{"compound": "SrC2-II", "method": "r2SCAN+rVV10", "ρ [g/cm³]": 3.26, "energy relative to competing phases [meV atom⁻¹]": 28, "E_coh per atom [eV per atom]": 5.93, "measured": "SrC2 (tetragonal, I4/mmm): density 3.2 g/cm³"}
{"compound": "tetragonal Ba3MoO5", "space_group": "I4/mcm, no. 140", "method": "r²SCAN", "ρ [g/cm³]": 5.98, "energy relative to competing phases [meV atom⁻¹]": 133, "E_coh per atom [eV per atom]": 5.47}
{"compound": "rhombohedral LaIrCl", "space_group": "R-3m, no. 166", "method": "r2SCAN+rVV10", "ρ [g/cm³]": 7.81, "energy relative to competing phases [meV atom⁻¹]": 44, "E_coh per atom [eV per atom]": 6.06}
{"compound": "monoclinic Sc2Sn2O5", "space_group": "P21/c, no. 14", "method": "r2SCAN+rVV10", "ρ [g/cm³]": 4.87, "energy relative to competing phases [meV atom⁻¹]": 61, "E_coh per atom [eV per atom]": 6.05}
{"compound": "triclinic Au5SbS4", "space_group": "P-1, no. 2", "method": "r2SCAN+rVV10", "ρ [g/cm³]": 8.90, "energy relative to competing phases [meV atom⁻¹]": 62, "E_coh per atom [eV per atom]": 3.48}
{"compound": "monoclinic YS2", "space_group": "P21/c, no. 14", "method": "r²SCAN", "ρ [g/cm³]": 3.67, "energy relative to competing phases [meV atom⁻¹]": 16, "E_coh per atom [eV per atom]": 5.33, "measured": "YS2 (phase not stated): density 4.35 g/cm³ (x-ray)"}
{"compound": "orthorhombic Pt2Se", "space_group": "Cmcm, no. 63", "method": "r2SCAN+rVV10", "ρ [g/cm³]": 13.84, "energy relative to competing phases [meV atom⁻¹]": 183, "E_coh per atom [eV per atom]": 5.07, "Fermi-level density of states [per eV per atom]": 0.78}
{"compound": "rhombohedral InSnO3", "space_group": "R-3, no. 148", "method": "r²SCAN", "ρ [g/cm³]": 6.18, "energy relative to competing phases [meV atom⁻¹]": 258, "E_coh per atom [eV per atom]": 4.34, "Fermi-level density of states [per eV per atom]": 0.08}
{"compound": "triclinic Ta7C", "space_group": "P-1, no. 2", "method": "r²SCAN", "ρ [g/cm³]": 16.01, "energy relative to competing phases [meV atom⁻¹]": 52, "E_coh per atom [eV per atom]": 8.13, "Fermi-level density of states [per eV per atom]": 0.89}
{"compound": "orthorhombic Rb2GeF6", "space_group": "Fdd2, no. 43", "method": "r²SCAN", "ρ [g/cm³]": 3.43, "energy relative to competing phases [meV atom⁻¹]": 192, "E_coh per atom [eV per atom]": 3.99}
{"compound": "Fe3TaSe5", "space_group": "P21/m", "method": "r2SCAN+rVV10", "ρ [g/cm³]": 6.44, "energy relative to competing phases [meV atom⁻¹]": 25, "E_coh per atom [eV per atom]": 4.61, "Fermi-level density of states [per eV per atom]": 0.16}
{"compound": "AlPO4", "space_group": "P21", "method": "r²SCAN", "ρ [g/cm³]": 2.20, "energy relative to competing phases [meV atom⁻¹]": 10, "E_coh per atom [eV per atom]": 5.91, "measured": "AlPO4 (hexagonal, P3121): density 2.59 g/cm³ (298 K)"}